DFT results

[HSE06 hybrid DFT] Cs3Tl(SeO4)2 (space group P-3m1): calculated E_g^dir = 5.56 eV, bandgap calculated with spin–orbit coupling (SOC) = 4.83 eV, calculated lowest direct bandgap including spin-orbit interaction = 5.38 eV